DFT results

crystal; symmetry; system; lab value; theory; result
C₁₂H₁₂N₂Po₂; P-1; -; -; HSE06+D3; mean atomic volume 12 Å3/atom
As₂S₃ (arsenious sulfide); P2₁/m; -; As2S3 (phase not stated): smallest direct gap 2.8 eV (single crystal, absorption); HSE06+D3(BJ); "theoretical minimum direct band gap 1.270 eV; reciprocal of the direction-averaged inverse hole effective mass 0.405 m_e; median optical transition energy 3.047 eV"
cubic Laves phase TaCo₂; -; -; -; TASK; theoretical energy gap 0.0 eV
Li₃TaO₄ (trilithium tantalate); Pmn2₁; at 2.5 GPa; -; DFT-LDA; reciprocal of the direction-averaged inverse hole effective mass 2.101 m_e